Simulation summary

According to r²SCAN, orthorhombic Na2La2Cu(BO3)3 in No. 46 has a mass density of 4.40 g/cc and an atomisation energy per atom of 6.12 eV/atom.

According to r2SCAN+rVV10, orthorhombic CdZn4Te4S in No. 44 has a mass density of 5.56 g/cc, an energy above the lowest-energy combination of other phases of 28 meV/atom and an atomisation energy per atom of 2.71 eV/atom.